- Ti3Nb3Si2 in P21/m, #11, 2/2 superlattice: r2SCAN ΔHf -0.36 eV atom⁻¹
- VFePt2 in P4/mmm: PBEsol (remark: doubtful) ΔHf -0.44 eV atom⁻¹
- V6GaIr in F4132, #210, 2/2 superlattice: MACE-MPA-0 (machine-learned potential) ΔHf -0.36 eV atom⁻¹
- ScCoZn in Imma, #74: MACE-MPA-0 (machine-learned potential) ΔHf -0.30 eV atom⁻¹
- RhCu4 in I4/m: r2SCAN ΔHf 0.02 eV atom⁻¹
- Cr2C in I4/mcm, #140: RPA@r²SCAN ΔHf 0.03 eV atom⁻¹
- MoWFe6 in C2/m, 2 + 2 superlattice: TM (remark: doubtful: it includes the strain energy of another functional's geometry) ΔHf 0.09 eV atom⁻¹
- inverse Heusler Fe2NiAl: LDA (remark: doubtful: it includes the strain energy of another functional's geometry) ΔHf -0.26 eV atom⁻¹
- ErPdAsP in P4/nmm: PBEsol ΔHf -0.95 eV atom⁻¹
- ordered Ta0.5Nb0.5Ir3 in P-3m1, #164, 2/2 superlattice: HSE06 (remark: doubtful: it includes the strain energy of another functional's geometry) ΔHf -0.83 eV atom⁻¹
- Ca4AgAuO6 in C2/m, #12, 1/1 superlattice: r2SCAN ΔHf -2.20 eV atom⁻¹
- TiRh4ZnCdAl in P4/mmm, 1 + 1 superlattice: PBEsol ΔHf -0.66 eV atom⁻¹
- VWIr4 in P2/c, #13, 2/2 superlattice: PBEsol ΔHf -0.32 eV atom⁻¹
- Gd2Ir3Rh3C2 in R-3m, 2 + 2 superlattice: PET-OMat-S (machine-learned potential) ΔHf -0.36 eV atom⁻¹
- SrCaMgH6 in P3m1, 1 + 1 superlattice: PBEsol ΔHf -0.47 eV atom⁻¹
- NiIr2Si2 in P-3m1, #164: OFR2 ΔHf -0.54 eV atom⁻¹